Calculations on RuCo2NiPtAl5 (Amm2) with DFT-HSE06 (remark: doubtful: it includes the strain energy of another functional's geometry) yield an energy relative to the composition-weighted average of RuCo2Ni2Al5 and RuCo2Pt2Al5 in their Amm2 forms of 39.90 meV atom⁻¹.